{"compound": "MoMnFeGa", "space_group": "F-43m, cubic", "method": "GGA-PBEsol", "ρ [g/cm3]": 9.439, "mean nearest-neighbour distance [Å]": 2.509, "a-axis length [Å]": 5.794, "mean bond length between the Ga site and its 8 nearest neighbours [Å]": 2.509}
{"compound": "AgInTe2", "space_group": "Pmn21", "method": "r²SCAN", "ρ [g/cm3]": 5.777, "mean nearest-neighbour distance [Å]": 2.764, "observed": "AgInTe2 (chalcopyrite, I-42d): density = 6.12 g/cm³ (X-ray)"}
{"compound": "CaH2", "space_group": "Fm-3m, cubic", "system": "+1% biaxial strain in the (001) plane", "method": "HSE", "ρ [g/cm3]": 1.722, "mean nearest-neighbour distance [Å]": 2.362, "smallest first-neighbour distance of calcium [Å]": 2.362, "longest Ca bond length in the first coordination shell [Å]": 2.362, "strain perpendicular to the (001) plane [%]": -0.366, "observed": "unstrained CaH2 (Pnma): density = 1.9 g/cm³ (298 K)"}
{"compound": "KLiPb2S3", "space_group": "Cm", "method": "GGA-PBEsol", "ρ [g/cm3]": 4.340, "mean nearest-neighbour distance [Å]": 2.590, "a-axis length [Å]": 13.77, "b-axis lattice constant [Å]": 4.203, "lattice angle β of the conventional cell [°]": 106.9, "mean bond length between the K site and its 4 nearest neighbours [Å]": 3.042}
{"compound": "CoAu7Si2", "space_group": "I4/mmm, tetragonal", "method": "r²SCAN", "ρ [g/cm3]": 14.35, "mean nearest-neighbour distance [Å]": 2.626, "a-axis length [Å]": 4.181, "lattice constant c [Å]": 19.78, "mean first-shell distance ⟨R⟩ for the Au site [Å]": 2.788}
{"compound": "Pd12AuIn3", "space_group": "P4/mmm", "method": "r²SCAN", "ρ [g/cm3]": 11.85, "mean nearest-neighbour distance [Å]": 2.812, "a-axis length [Å]": 4.011, "lattice constant c [Å]": 15.84, "mean bond length between the In site and its 12 nearest neighbours [Å]": 2.826}
{"compound": "MoTi2Se3Te3", "space_group": "P3m1, trigonal", "method": "r²SCAN+rVV10", "ρ [g/cm3]": 6.189, "mean nearest-neighbour distance [Å]": 2.636, "a-axis length [Å]": 3.580, "lattice constant c [Å]": 19.61, "mean bond length between the Ti site and its 6 nearest neighbours [Å]": 2.604}
{"compound": "La2Ru3CoPb4", "space_group": "P-4m2", "method": "r²SCAN", "ρ [g/cm3]": 10.46, "mean nearest-neighbour distance [Å]": 2.799, "a-axis length [Å]": 4.565, "lattice constant c [Å]": 11.19, "mean bond length between the Pb site and its 5 nearest neighbours [Å]": 2.700}
{"compound": "Sn2Ge3O8", "space_group": "C2/m, monoclinic", "method": "r²SCAN", "ρ [g/cm3]": 4.963, "mean nearest-neighbour distance [Å]": 1.922, "b-axis lattice constant [Å]": 5.720, "lattice constant c [Å]": 4.926, "lattice angle β of the conventional cell [°]": 108.8, "mean bond length between the Sn site and its 5 nearest neighbours [Å]": 2.650}
{"compound": "Lu6Zn4CdSi", "space_group": "Cmmm, orthorhombic", "method": "r²SCAN", "ρ [g/cm3]": 9.546, "mean nearest-neighbour distance [Å]": 2.936, "a-axis length [Å]": 4.893, "b-axis lattice constant [Å]": 14.80, "lattice constant c [Å]": 6.975, "mean bond length between the Lu site and its 14 nearest neighbours [Å]": 3.213}
{"compound": "AgGa2S3Cl", "space_group": "Cm, monoclinic", "method": "r²SCAN", "ρ [g/cm3]": 3.841, "mean nearest-neighbour distance [Å]": 2.275, "a-axis length [Å]": 12.48, "b-axis lattice constant [Å]": 3.680, "lattice constant c [Å]": 7.231, "lattice angle β of the conventional cell [°]": 99.52}
{"compound": "Pb3TaHf2O9", "space_group": "P-3m1, trigonal", "method": "r²SCAN", "ρ [g/cm3]": 10.46, "mean nearest-neighbour distance [Å]": 2.196, "a-axis length [Å]": 5.807, "lattice constant c [Å]": 7.086, "mean bond length between the Hf site and its 6 nearest neighbours [Å]": 2.074}
{"compound": "NaAg3HfTe4", "space_group": "P-43m, cubic", "method": "r²SCAN", "ρ [g/cm3]": 5.870, "mean nearest-neighbour distance [Å]": 2.796, "a-axis length [Å]": 6.641, "mean bond length between the Hf site and its 4 nearest neighbours [Å]": 2.731}
{"compound": "TaVN", "space_group": "P4/nmm, tetragonal", "method": "r²SCAN", "ρ [g/cm3]": 11.75, "mean nearest-neighbour distance [Å]": 2.138, "a-axis length [Å]": 3.052, "lattice constant c [Å]": 7.461, "mean first-shell distance ⟨R⟩ for the V site [Å]": 2.115}
{"compound": "Rh2CuAl", "space_group": "P2/m", "method": "r²SCAN", "ρ [g/cm3]": 9.278, "mean nearest-neighbour distance [Å]": 2.578, "a-axis length [Å]": 4.352, "b-axis lattice constant [Å]": 2.765, "lattice constant c [Å]": 4.673, "lattice angle β of the conventional cell [°]": 109.4}
{"compound": "C12H10Cl2CdN2O4", "space_group": "P-1, triclinic", "method": "r²SCAN+D3(BJ)", "ρ [g/cm3]": 2.116, "mean nearest-neighbour distance [Å]": 1.269, "a-axis length [Å]": 3.706, "b-axis lattice constant [Å]": 6.527, "lattice constant c [Å]": 14.22, "mean bond length between the Cd site and its 6 nearest neighbours [Å]": 2.539}